Simulation summary

When the (010) surface plane of SrAg2GeS4 (Pmn21) (13.0 Å film) is calculated with hybrid DFT (HSE06), the ionization energy is 6.38 eV.